Relaxed structures from a DFT study of the reaction SiH3* + H* → SiH4(g) (recombinative desorption) at two neighbouring top atoms (N-SiH3 and N-H) on otherwise H-covered InN(000-1)

They can include metastable forms and reference structures, such as a clean host or a free molecule. Learned potentials proposed many of the starting structures, and made any amorphous part.

A slab (H29In48N51Si), relaxed in r2SCAN+rVV10 with the first 45 atoms held:
129
Lattice="12.2549 0 0 -6.1275 10.6131 0 0 0 30" pbc="T T F"
H 3.659 0.852 6
H 9.687 2.743 6
H -1.092 3.481 6
H -2.468 4.389 6
H 3.56 6.281 6
H 5.036 7.019 6
H 3.659 7.927 6
H -2.567 9.818 6
H -1.092 10.556 6
N 4.085 0 6.337
N -2.042 3.538 6.337
N 4.085 7.075 6.337
H 10.213 0 6.707
H 1.021 1.769 6.707
H 7.149 1.769 6.707
H 4.085 3.538 6.707
H 1.021 5.307 6.707
H 7.149 5.307 6.707
H -2.043 7.075 6.707
H -5.106 8.844 6.707
H 1.021 8.844 6.707
In 4.085 0 8.457
In 10.213 0 8.457
In 1.021 1.769 8.457
In 7.149 1.769 8.457
In -2.042 3.538 8.457
In 4.085 3.538 8.457
In 1.021 5.307 8.457
In 7.149 5.307 8.457
In -2.043 7.075 8.457
In 4.085 7.075 8.457
In -5.106 8.844 8.457
In 1.021 8.844 8.457
N 2.042 0 9.145
N 8.17 0 9.145
N -1.021 1.769 9.145
N 5.106 1.769 9.145
N 2.042 3.538 9.145
N 8.17 3.538 9.145
N -1.021 5.307 9.145
N 5.106 5.307 9.145
N -4.085 7.075 9.145
N 2.042 7.075 9.145
N -1.021 8.844 9.145
N 5.106 8.844 9.145
In 2.05 0 11.307
In 8.17 0 11.29
In -1.025 1.776 11.307
In 5.103 1.761 11.306
In 2.041 3.538 11.289
In 8.178 3.538 11.307
In -1.025 5.3 11.307
In 5.103 5.315 11.306
In -4.085 7.075 11.29
In 2.05 7.076 11.307
In 5.102 8.838 11.308
In -1.025 8.851 11.308
N 4.085 0.001 12.026
N 10.213 0.001 12
N 1.021 1.768 12
N 7.149 1.77 12
N -2.042 3.538 12.027
N 4.086 3.538 11.993
N 1.021 5.307 11.999
N 7.148 5.306 12
N -2.042 7.075 12
N 4.085 7.075 12.027
N -5.106 8.845 11.999
N 1.021 8.844 11.999
In 4.095 3.538 14.141
In 4.084 -0.001 14.189
In 10.223 0.001 14.153
In 1.015 1.757 14.151
In 7.146 1.779 14.152
In -2.041 3.538 14.191
In 1.015 5.319 14.151
In 7.146 5.296 14.152
In -2.032 7.075 14.154
In 4.084 7.077 14.19
In 1.016 8.836 14.152
In -5.111 8.853 14.152
N 2.032 0 14.873
N 8.169 0.001 14.864
N -1.015 1.76 14.874
N 5.11 1.783 14.868
N 2.046 3.538 14.857
N 8.16 3.538 14.873
N -1.015 5.316 14.875
N 5.11 5.292 14.869
N 2.031 7.076 14.873
N 8.169 7.075 14.865
N -1.016 8.835 14.871
N 5.112 8.854 14.87
In 2.121 0 17.041
In 8.168 0.002 16.995
In 5.065 1.707 17.027
In -1.059 1.838 17.042
In 2.044 3.538 16.98
In 8.25 3.538 17.041
In -1.059 5.239 17.042
In 5.065 5.369 17.028
In 2.12 7.076 17.04
In 8.167 7.073 16.996
In 5.068 8.776 17.036
In -1.06 8.914 17.037
N 4.088 0.006 17.729
N 10.217 -0.001 17.665
N 1.023 1.769 17.661
N 7.139 1.777 17.661
N -2.042 3.538 17.741
N 1.024 5.307 17.663
N 7.139 5.299 17.663
N -2.038 7.077 17.666
N 4.088 7.071 17.726
N -5.109 8.849 17.667
N 1.018 8.84 17.667
N 4.079 3.537 17.768
H 1.045 1.792 18.682
H 7.137 1.769 18.682
H 1.044 5.285 18.684
H 7.139 5.308 18.685
H -2.056 7.077 18.688
H 7.154 8.833 18.688
H 1.026 8.857 18.688
H 4.072 10.611 18.687
Si 4.045 3.531 19.503
H 3.268 2.378 20.04
H 3.429 4.774 20.049
H 5.426 3.436 20.068

A slab (H25In48N51), relaxed in r2SCAN+rVV10 with the first 45 atoms held:
124
Lattice="12.2549 0 0 -6.1275 10.6131 0 0 0 30" pbc="T T F"
H 3.659 0.852 6
H 9.687 2.743 6
H -1.092 3.481 6
H -2.468 4.389 6
H 3.56 6.281 6
H 5.036 7.019 6
H 3.659 7.927 6
H -2.567 9.818 6
H -1.092 10.556 6
N 4.085 0 6.337
N -2.042 3.538 6.337
N 4.085 7.075 6.337
H 10.213 0 6.707
H 1.021 1.769 6.707
H 7.149 1.769 6.707
H 4.085 3.538 6.707
H 1.021 5.307 6.707
H 7.149 5.307 6.707
H -2.043 7.075 6.707
H -5.106 8.844 6.707
H 1.021 8.844 6.707
In 4.085 0 8.457
In 10.213 0 8.457
In 1.021 1.769 8.457
In 7.149 1.769 8.457
In -2.042 3.538 8.457
In 4.085 3.538 8.457
In 1.021 5.307 8.457
In 7.149 5.307 8.457
In -2.043 7.075 8.457
In 4.085 7.075 8.457
In -5.106 8.844 8.457
In 1.021 8.844 8.457
N 2.042 0 9.145
N 8.17 0 9.145
N -1.021 1.769 9.145
N 5.106 1.769 9.145
N 2.042 3.538 9.145
N 8.17 3.538 9.145
N -1.021 5.307 9.145
N 5.106 5.307 9.145
N -4.085 7.075 9.145
N 2.042 7.075 9.145
N -1.021 8.844 9.145
N 5.106 8.844 9.145
In 2.048 0.004 11.312
In 8.17 0 11.29
In -1.022 1.777 11.312
In 5.099 1.766 11.312
In 2.045 3.533 11.302
In 8.176 3.538 11.308
In -1.025 5.298 11.307
In 5.099 5.311 11.313
In -4.085 7.075 11.29
In 2.051 7.074 11.307
In -1.024 8.849 11.306
In 5.103 8.839 11.308
N 10.212 0 11.992
N 1.019 1.766 12.012
N 7.148 1.769 11.991
N 4.087 3.538 12.011
N 10.21 3.538 12.018
N 1.02 5.308 11.988
N 7.148 5.307 11.991
N -2.043 7.074 11.988
N 4.085 7.078 12.019
N -5.106 8.844 11.992
N 1.022 8.843 11.988
N -2.042 10.611 12.014
In 10.217 0.002 14.149
In 7.146 1.771 14.148
In 1.018 5.311 14.15
In 7.143 5.302 14.149
In -2.036 7.069 14.142
In -5.108 8.846 14.149
In 1.022 8.835 14.142
In 1.016 1.764 14.191
In 4.091 3.54 14.189
In 10.206 3.541 14.189
In 4.084 7.083 14.189
In -2.038 10.603 14.186
N 5.118 1.759 14.844
N 11.217 1.763 14.85
N 2.035 3.549 14.832
N 5.118 5.318 14.848
N -1.009 8.821 14.843
N -4.084 10.597 14.845
N 8.151 3.538 14.852
N -1.018 5.317 14.854
N -4.081 7.073 14.852
N 2.03 7.077 14.854
N 5.115 8.861 14.853
N 2.041 10.608 14.852
In 2.071 3.485 17.037
In 8.209 3.534 17.022
In -1.043 5.233 17.022
In -4.084 7.074 16.986
In 2.114 7.056 17.023
In 5.088 8.808 17.023
In -1.042 8.877 17.006
In 2.041 10.61 16.986
In 2.087 0.044 17.051
In -1.009 1.83 17.055
In 5.043 1.751 17.05
In 5.045 5.325 17.054
N 1.009 1.756 17.542
N 4.1 3.541 17.542
N 10.21 0.005 17.65
N 7.14 1.76 17.648
N 10.189 3.532 17.646
N 1.022 5.302 17.642
N 7.144 5.309 17.649
N -2.032 7.061 17.648
N 4.1 7.091 17.644
N -5.096 8.846 17.649
N 1.026 8.828 17.648
N -2.03 10.588 17.616
H 10.204 0.003 18.671
H 7.144 1.758 18.67
H 1.034 5.281 18.663
H 7.148 5.313 18.67
H -2.044 7.067 18.669
H -5.096 8.841 18.671
H 1.027 8.841 18.67

A slab (H25In48N51, net moment 2 μB), relaxed in r2SCAN+rVV10 with the first 45 atoms held:
124
Lattice="12.2549 0 0 -6.1275 10.6131 0 0 0 30" pbc="T T F"
H 3.659 0.852 6
H 9.687 2.743 6
H -1.092 3.481 6
H -2.468 4.389 6
H 3.56 6.281 6
H 5.036 7.019 6
H 3.659 7.927 6
H -2.567 9.818 6
H -1.092 10.556 6
N 4.085 0 6.337
N -2.042 3.538 6.337
N 4.085 7.075 6.337
H 10.213 0 6.707
H 1.021 1.769 6.707
H 7.149 1.769 6.707
H 4.085 3.538 6.707
H 1.021 5.307 6.707
H 7.149 5.307 6.707
H -2.043 7.075 6.707
H -5.106 8.844 6.707
H 1.021 8.844 6.707
In 4.085 0 8.457
In 10.213 0 8.457
In 1.021 1.769 8.457
In 7.149 1.769 8.457
In -2.042 3.538 8.457
In 4.085 3.538 8.457
In 1.021 5.307 8.457
In 7.149 5.307 8.457
In -2.043 7.075 8.457
In 4.085 7.075 8.457
In -5.106 8.844 8.457
In 1.021 8.844 8.457
N 2.042 0 9.145
N 8.17 0 9.145
N -1.021 1.769 9.145
N 5.106 1.769 9.145
N 2.042 3.538 9.145
N 8.17 3.538 9.145
N -1.021 5.307 9.145
N 5.106 5.307 9.145
N -4.085 7.075 9.145
N 2.042 7.075 9.145
N -1.021 8.844 9.145
N 5.106 8.844 9.145
In 2.049 0.002 11.308
In 8.17 0 11.289
In -1.023 1.776 11.309
In 5.102 1.765 11.308
In 2.044 3.535 11.295
In 8.177 3.538 11.306
In -1.026 5.3 11.305
In 5.101 5.312 11.309
In -4.085 7.076 11.289
In 2.051 7.077 11.305
In -1.024 8.85 11.306
In 5.103 8.838 11.306
N 4.086 -0.001 12.021
N 10.213 0 11.998
N 1.02 1.767 12.009
N 7.149 1.77 11.999
N -2.043 3.538 12.024
N 4.088 3.538 12.01
N 1.02 5.31 11.992
N 7.149 5.306 11.998
N -2.042 7.075 11.999
N 4.085 7.077 12.024
N -5.106 8.845 11.999
N 1.021 8.844 11.999
In 1.01 5.327 14.143
In 7.147 5.299 14.149
In 4.093 10.61 14.149
In 1.012 1.755 14.168
In 7.148 1.777 14.151
In -2.046 3.542 14.187
In 4.102 3.539 14.169
In -2.032 7.074 14.15
In 4.083 7.081 14.186
In 1.017 8.835 14.15
In 7.142 8.849 14.151
In -2.039 10.607 14.182
N 2.035 3.55 14.834
N 5.117 1.765 14.869
N 11.225 1.76 14.87
N 8.157 3.538 14.873
N -1.018 5.316 14.874
N 5.118 5.311 14.87
N -4.083 7.075 14.864
N 2.033 7.077 14.874
N -1.013 8.831 14.87
N 5.112 8.856 14.873
N -4.088 10.603 14.869
N 2.042 10.611 14.864
In 5.076 1.668 17.049
In 11.159 1.84 17.049
In 8.233 3.538 17.04
In 2.034 3.558 16.981
In -1.062 5.232 17.041
In 5.082 5.409 17.05
In -4.077 7.073 16.993
In 2.127 7.075 17.04
In 5.075 8.789 17.04
In -1.049 8.894 17.036
In -3.986 10.591 17.048
In 2.042 10.606 16.993
N 1.009 1.753 17.441
N 4.109 3.54 17.442
N 7.151 1.765 17.671
N 10.194 3.545 17.748
N 1.015 5.318 17.67
N 7.153 5.309 17.676
N -2.033 7.068 17.669
N 4.087 7.096 17.749
N -5.104 8.841 17.671
N 1.024 8.834 17.669
N 4.082 10.61 17.676
N -2.028 10.586 17.755
H 7.163 1.75 18.692
H 1.03 5.293 18.691
H 7.166 5.324 18.697
H -2.052 7.071 18.691
H 7.159 8.824 18.692
H 1.031 8.852 18.69
H 4.063 10.607 18.697

A slab (H29In48N51Si), relaxed in r2SCAN+rVV10 with the first 45 atoms held:
129
Lattice="12.2549 0 0 -6.1275 10.6131 0 0 0 27.5" pbc="T T F"
H 3.659 0.852 6
H 9.687 2.743 6
H -1.092 3.481 6
H -2.468 4.389 6
H 3.56 6.281 6
H 5.036 7.019 6
H 3.659 7.927 6
H -2.567 9.818 6
H -1.092 10.556 6
N 4.085 0 6.337
N -2.042 3.538 6.337
N 4.085 7.075 6.337
H 10.213 0 6.707
H 1.021 1.769 6.707
H 7.149 1.769 6.707
H 4.085 3.538 6.707
H 1.021 5.307 6.707
H 7.149 5.307 6.707
H -2.043 7.075 6.707
H -5.106 8.844 6.707
H 1.021 8.844 6.707
In 4.085 0 8.457
In 10.213 0 8.457
In 1.021 1.769 8.457
In 7.149 1.769 8.457
In -2.042 3.538 8.457
In 4.085 3.538 8.457
In 1.021 5.307 8.457
In 7.149 5.307 8.457
In -2.043 7.075 8.457
In 4.085 7.075 8.457
In -5.106 8.844 8.457
In 1.021 8.844 8.457
N 2.042 0 9.145
N 8.17 0 9.145
N -1.021 1.769 9.145
N 5.106 1.769 9.145
N 2.042 3.538 9.145
N 8.17 3.538 9.145
N -1.021 5.307 9.145
N 5.106 5.307 9.145
N -4.085 7.075 9.145
N 2.042 7.075 9.145
N -1.021 8.844 9.145
N 5.106 8.844 9.145
In 2.05 0 11.307
In 8.17 0 11.29
In -1.025 1.776 11.307
In 5.103 1.761 11.306
In 2.041 3.538 11.289
In 8.178 3.538 11.307
In -1.025 5.3 11.307
In 5.103 5.315 11.306
In -4.085 7.075 11.29
In 2.05 7.076 11.307
In 5.102 8.838 11.308
In -1.025 8.851 11.308
N 4.085 0.001 12.026
N 10.213 0.001 12
N 1.021 1.768 12
N 7.149 1.77 12
N -2.042 3.538 12.027
N 4.086 3.538 11.993
N 1.021 5.307 11.999
N 7.148 5.306 12
N -2.042 7.075 12
N 4.085 7.075 12.027
N -5.106 8.845 11.999
N 1.021 8.844 11.999
In 4.095 3.538 14.141
In 4.084 -0.001 14.189
In 10.223 0.001 14.153
In 1.015 1.757 14.151
In 7.146 1.779 14.152
In -2.041 3.538 14.191
In 1.015 5.319 14.151
In 7.146 5.296 14.152
In -2.032 7.075 14.154
In 4.084 7.077 14.19
In 1.016 8.836 14.152
In -5.111 8.853 14.152
N 2.032 0 14.873
N 8.169 0.001 14.864
N -1.015 1.76 14.874
N 5.11 1.783 14.868
N 2.046 3.538 14.857
N 8.16 3.538 14.873
N -1.015 5.316 14.875
N 5.11 5.292 14.869
N 2.031 7.076 14.873
N 8.169 7.075 14.865
N -1.016 8.835 14.871
N 5.112 8.854 14.87
In 2.121 0 17.041
In 8.168 0.002 16.995
In 5.065 1.707 17.027
In -1.059 1.838 17.042
In 2.044 3.538 16.98
In 8.25 3.538 17.041
In -1.059 5.239 17.042
In 5.065 5.369 17.028
In 2.12 7.076 17.04
In 8.167 7.073 16.996
In 5.068 8.776 17.036
In -1.06 8.914 17.037
N 4.088 0.006 17.729
N 10.217 -0.001 17.665
N 1.023 1.769 17.661
N 7.139 1.777 17.661
N -2.042 3.538 17.741
N 1.024 5.307 17.663
N 7.139 5.299 17.663
N -2.038 7.077 17.666
N 4.088 7.071 17.726
N -5.109 8.849 17.667
N 1.018 8.84 17.667
N 4.079 3.537 17.768
H 1.045 1.792 18.682
H 7.137 1.769 18.682
H 1.044 5.285 18.684
H 7.139 5.308 18.685
H -2.056 7.077 18.688
H 7.154 8.833 18.688
H 1.026 8.857 18.688
H 4.071 10.611 18.687
Si 4.045 3.532 19.503
H 3.268 2.378 20.04
H 3.429 4.774 20.049
H 5.426 3.436 20.068
